crystal & symmetry & system & theory & remark & result \\
\hline
CoAl & Pm-3m & free-standing 1.26 nm diameter [111] nanowire, 54 atoms per repeat, as Al27Co27 & RPBE on rescaled PBEsol geometries & functionals differ widely on its moments & maximum atomic magnetic moment 0.82 μB; min. on-site moment μ$_{min}$ (negative if antiparallel to μ$_{max}$) -0.02 μB; summed site magnetic moments Σm_i per 54-atom cell 11.25 μB \\
Ru & P6$_{3}$/mmc, no. 194 & unsupported 1.17-nm-thick nanosheet with (10$\bar{1}$0) faces, made, 10 atomic layers thick, both surfaces Ru-terminated and cut 0.78 Å above the subsurface layer, top surface covered by an ordered O overlayer of 8.7 atoms nm⁻² & RPBE on rescaled r2SCAN geometries & functionals differ widely on its moments & maximum atomic magnetic moment 0.24 μB; min. on-site moment μ$_{min}$ (negative if antiparallel to μ$_{max}$) -0.01 μB; summed site magnetic moments Σm_i per 11-atom cell 0.29 μB \\
MoSi$_{2}$ & I4/mmm, no. 139 & unsupported 0.39-nm-thick nanosheet with (001) faces, made, 3 atomic layers, Si termination top and bottom, bulk-truncated d$_{12}$(Si–Mo) = 1.29 Å & PBEsol on rescaled r2SCAN geometries & the relaxation wasn't fully converged; functionals differ widely on its moments & maximum atomic magnetic moment 0.00 μB \\
RuSi & Pm-3m & cleavage on the (100) plane, cut between atomic planes 1.46 Å apart, with Ru outermost on one side and Si on the other & r²SCAN & r2SCAN probably overstates the clean faces' magnetism & largest magnetic moment on any atom after complete rigid separation 0.13 μB \\
Pd$_{2}$Si & P$\bar{6}$2m, no. 189 & suspended 0.47 nm diameter [2$\bar{1}$$\bar{1}$0]-oriented nanowire, Pd$_{5}$Si$_{3}$ per period, 8 atoms in total & r²SCAN & partly reconstructed from the ideal cut; magnetic here, unlike the bulk, perhaps spuriously; functionals differ widely on its moments & maximum atomic magnetic moment 0.11 μB; min. on-site moment μ$_{min}$ (negative if antiparallel to μ$_{max}$) 0.03 μB; summed site magnetic moments Σm_i per 8-atom cell 0.69 μB \\
RuAl & Pm$\bar{3}$m, no. 221 & unsupported 1.05-nm-thick nanosheet with (110) faces, made, slab of 5 atomic layers, ordered Cl adlayer (7.9 atoms/nm²) on the top surface & r²SCAN & magnetic here, unlike the bulk, perhaps spuriously; functionals differ widely on its moments & maximum atomic magnetic moment 0.48 μB; min. on-site moment μ$_{min}$ (negative if antiparallel to μ$_{max}$) -0.02 μB; summed site magnetic moments Σm_i per 11-atom cell 0.93 μB \\
VSi$_{2}$ & P6$_{2}$22, no. 180 & unsupported 0.21-nm-thick nanosheet with (0001) faces, made, 1-atomic-layer slab & RPBE on rescaled r2SCAN geometries & - & maximum atomic magnetic moment 2.54 μB; min. on-site moment μ$_{min}$ (negative if antiparallel to μ$_{max}$) -0.01 μB; summed site magnetic moments Σm_i per 3-atom cell 2.52 μB \\
Rh & Fm-3m & free-standing 0.88 nm thick (111) film, 4 atomic layers & r²SCAN & its moments are unsure & maximum atomic magnetic moment 0.00 μB \\
TiAl & P4/mmm, no. 123 & suspended 0.78 nm diameter [001]-oriented nanowire, indices of the four-atom cell, 12 atoms per repeat, as Al6Ti6 & RPBE on rescaled r2SCAN geometries & - & maximum atomic magnetic moment 1.13 μB; min. on-site moment μ$_{min}$ (negative if antiparallel to μ$_{max}$) -1.13 μB; summed site magnetic moments Σm_i per 12-atom cell 0.00 μB \\
Mo & Im$\bar{3}$m, no. 229 & unsupported 0.22-nm-thick nanosheet with (110) faces, made, 1-atomic-layer slab & RPBE on rescaled r2SCAN geometries & the relaxation wasn't fully converged; functionals differ widely on its moments & maximum atomic magnetic moment 0.00 μB \\
TiSi & Pnma, no. 62 & suspended 0.59 nm diameter [100]-oriented nanowire, Ti$_{6}$Si$_{6}$ per period, 12 atoms in total & r²SCAN & partly reconstructed from the ideal cut; magnetic here, unlike the bulk, perhaps spuriously & maximum atomic magnetic moment 1.14 μB; min. on-site moment μ$_{min}$ (negative if antiparallel to μ$_{max}$) -0.99 μB; summed site magnetic moments Σm_i per 12-atom cell 1.42 μB \\
Co & P6$_{3}$/mmc, no. 194 & decohesion at a (0001) layer of interstitial carbon atoms, 4.78 C atoms/nm² (1 per 4 primitive surface cells), charge-neutral supercell, cleaved between atomic layers 1.98 Å apart & GGA-PBEsol & - & largest site magnetic moment with the two halves pulled rigidly apart by 0.25 Å 1.77 μB; largest site magnetic moment with the two halves pulled rigidly apart by 0.45 Å 1.79 μB; largest site magnetic moment with the two halves pulled rigidly apart by 0.53 Å 1.80 μB; largest site magnetic moment with the two halves pulled rigidly apart by 0.65 Å 1.81 μB; largest site magnetic moment with the two halves pulled rigidly apart by 0.9 Å 1.82 μB; largest site magnetic moment with the two halves pulled rigidly apart by 1.4 Å 1.85 μB \\
TaN & P-6m2 & free-standing 1.14 nm diameter [2-1-10] nanowire, 28 atoms per repeat, as Ta14N14 & r²SCAN & magnetic here, unlike the bulk, perhaps spuriously & maximum atomic magnetic moment 0.50 μB; min. on-site moment μ$_{min}$ (negative if antiparallel to μ$_{max}$) -0.37 μB; summed site magnetic moments Σm_i per 28-atom cell 0.22 μB \\
CoSi2 & Fm-3m & free-standing 0.62 nm diameter [110] nanowire, 9 atoms per repeat, as Co3Si6 & PBEsol on rescaled r2SCAN geometries & functionals differ widely on its moments & maximum atomic magnetic moment 0.29 μB; min. on-site moment μ$_{min}$ (negative if antiparallel to μ$_{max}$) 0.00 μB; summed site magnetic moments Σm_i per 9-atom cell 0.87 μB \\
NbAs & I4$_{1}$md, no. 109 & unsupported 0.59-nm-thick nanosheet with (001) faces, made, 4-atomic-layer slab, asymmetric termination, ordered H adsorption on the Nb-terminated top side at a coverage of 8.3 × 10¹⁴ atoms/cm² & r²SCAN & magnetic here, unlike the bulk, perhaps spuriously; functionals differ widely on its moments & maximum atomic magnetic moment 0.54 μB; min. on-site moment μ$_{min}$ (negative if antiparallel to μ$_{max}$) -0.02 μB; summed site magnetic moments Σm_i per 5-atom cell 0.59 μB \\